| Compound | System | Method | Remark | Segregation energy from a substitutional site in bulk NiSi (negative if bound) (most stable site) [eV] |
|---|---|---|---|---|
| C on the Si site at the (111) twin boundary in MnP-type NiSi | area per solute atom of 1.14 nm² | PBEsol | not checked against measurements | -1.19 |